Simulation summary

compound	space group	case	theory	remark	result
amorphous mixed oxide of indium, gallium and zinc in the atomic proportions 5:1:3	-	In atom (bonded to 6 O; 2.61 Å from the defect) at interstitial H (charge +1; as a hydroxyl; nearest metals Ga at 2.5 Å, In at 2.6 Å, In at 2.6 Å, In at 2.9 Å and In at 3.1 Å)	LAK on r2SCAN geometries	such values missed their lab check, which had only other elements; a learned potential made the glass	C_Q (e²qQ/h) of ¹¹⁵In 115 MHz
thermal ALD of TaN on N-terminated ε-TaN(10-11) from TaI5, then NH3	-	doses: 10 Pa for 2 s then 100 Pa for 10 s, with 5 s purges	a mean-field microkinetic model on optB88-vdW//rev-vdW-DF2 (worse than guessing on published processes)	this model missed its lab check; the model lacks some of a nitride's states, so a lack of growth may be false; self-limited growth, off the film's composition; the amount may depend on the film's assumed reach	net GPC (N, 400 °C) 6.5 atoms/nm²; net GPC (Ta, 400 °C) 4.2 atoms/nm²
alpha-cristobalite SiO₂ (101) surface, single silanol coverage 4.9 /nm²	-	reaction O-SiHCl2* + O3 → O-SiCl2(OOOH)* (oxidant's insertion; following O-H* + SiHCl3 → O-SiHCl2* + HCl; the grafted Si is bonded to one O of the surface), A = 1.63 nm² per surface cell	transition-state theory on RPBE//r2SCAN+rVV10	not checked against measurements; its electronic state is in doubt; one determinant describes ozone poorly	log10(rate/s⁻¹) per free site from the gas at 1 Torr, 100 °C -4.3; log10(rate/s⁻¹) per free site from the gas at 1 Torr, 200 °C -2.9; log10(rate/s⁻¹) per free site from the gas at 1 Torr, 300 °C -2.0; log10(rate/s⁻¹) per free site from the gas at 1 Torr, 400 °C -1.3
platinum	Fm3̄m, No. 225	A-type step on the (111) surface, no reconstruction, monolayer-high, from the (223) vicinal surface with 11.2 Å wide terraces	RPBE on rescaled PBEsol geometries	such dipoles came out smaller than the few measured ones	step dipole moment per repeat unit (positive when it reduces the work function) 0.084 D
ZrCl4 adsorbed on fluorinated bixbyite In2O3(111), with 10.1 F per nm²	-	coverage 0.56 per nm², intact	RPBE-D3//r2SCAN+rVV10	not checked against measurements; one of several forms of this termination; a bond of the surface opens	energy of adsorption, negative when adsorption is favorable -1.41 eV
reaction Si3H8* + Cl* → SiH3SiH2SiH2* + HCl* on Si-terminated PtSi(011) (axes b < a < c) precovered with 6.3 Cl per nm²	-	in-plane cell area 1.58 nm²	rev-vdW-DF2	this method missed its lab check on clean surfaces' barriers; the layer rearranges into a higher form than its reference, and a lower one may exist	transition-state energy relative to the separately adsorbed reactants 1.53 eV
elementary step Rh(CH₂CHCH₂)(CO)* + * → Rh(CO)* + CH₂CHCH₂* on Rh(100)	-	-	rev-vdW-DF2	this method puts whole depositions too far uphill	surface reaction energy ΔE, each adsorbate in its own cell 0.01 eV
HF₂⁻ attack, with NH₄⁺, on the Si-Si bond of SiH-Si in water, at a corner site of a ten-atom Si cluster capped with H that models a Si(111) surface	-	1 M pre-complexed etchant, +3 explicit H2O, associative route	ωB97M-V/SMD//B3LYP-D4	this method missed its lab check; no saddle was found, so a constrained structure stands in for it	relative electronic energy of TS2 (Si–Si scission, separated reactants = 0) 66.2 kJ/mol